- CO on Se's site in free-standing monolayer 2H-WSe2: r²SCAN+rVV10 (remark: such values missed their lab check) transition level above valence band (+1/0) -0.23 eV, transition level below conduction band (+1/0) 1.93 eV, transition level relative to the vacuum level (+1/0) -5.58 eV, transition level above valence band (0/-1) 1.01 eV, transition level below conduction band (0/-1) 0.69 eV, transition level relative to the vacuum level (0/-1) -4.33 eV
- reaction Mo(N(CH3)2)3* → Mo(N(CH3)2)2* + N(CH3)2* on Mo(321): r²SCAN+rVV10//rev-vdW-DF2 (remark: the same calculation in rev-vdW-DF2 missed its lab check) activation barrier from the adsorbed reactant 0.02 eV
- the aqueous equilibrium [In(H2O)6]³⁺ + C7H4O3²⁻ ⇌ [In(C7H5O3)(OH)(H2O)4]⁺ + H2O, ligand, in any protonation state: salicylate: r²SCAN-D4/SMD//B3LYP-D4 with 12 explicit outer waters (remark: the same calculation in ωB97M-V/SMD missed its lab check; the method's mean absolute error on like measurements is 1.9 log units) log10 of the binding constant at 25 °C 15.4
- vapor-phase elimination of atomic H from SnH2F2 to give SnHF2: CCSD(T)//ωB97X-D3(BJ) (remark: not checked against measurements) bond dissociation energy at 0 K 3.14 eV